DFT results

Task: estimate the BEEF-vdW on rescaled rev-vdW-DF2 geometries result for N in place of one Ir atom 0.8 Å below the Si-terminated IrSi(011) surface (axes b < a < c, N relaxes off the site) (remark: the same calculation in rev-vdW-DF2 missed its lab check on pure metals; run without spin, though it may be magnetic; reference state: a whole plane shifted sideways, so it may depend on the slab's size).
Answer: seg. energy (ref. like site at depth 3.5 Å, negative favors this site) -0.21 eV

Q: What does r2SCAN give for Ca on Al's site at the top of the slip by 1/6[11-2] on (111) in Al in Fm-3m (remark: not checked against measurements)?
A: The segregation energy at the site closest to the fault plane (negative = bound) is -0.331 eV and the Δγ per 1% of sites (dilute random solution estimate) is -19.1 mJ/m².